Computed values

crystal, case, functional, remark, "formation energy of the inserted hydrogen atom relative to H2 at 0 K, uncorrected [eV]", "excess Bader electron count due to the defect, summed over the bottom electrode's own atoms", Bader electron transfer from the defect to the top electrode atoms, Bader charge of the added H [e], depth of the added H past the electrode's first metal plane [Å]
a shorted capacitor of polar (Pca21) Hf0.5Zr0.5O2 (001) between W(110) electrodes, "8 cation planes thick, ordered alloy, bcc W strained to fit the film, abrupt single-domain model, polarization counted from cubic fluorite, polarized from bottom to top, with one added H atom in the top electrode, one per 79 Å², neutral cell", r2SCAN+rVV10, not checked against measurements, 0.40, -0.01, -0.46, -0.48, 0.96